Simulation summary

r²SCAN on r²SCAN+rVV10 geometries predicts that a vacuum-separated ZrO₂ (100) slab containing 6 cation planes and constructed from the non-centrosymmetric orthorhombic structure (space group Pca2_1) (polar axis c, 1×2 cell, bare, doped with 1 Sn for Zr per 51 Å² cell, dopants in the second cation layer) (remark: not checked against measurements) has a solution energy (taking up rutile SnO2 and giving off monoclinic ZrO2) of 0.205 eV per Sn and a change on doping in the vacuum-level step (face near the dopants minus far face) of 0.19 eV.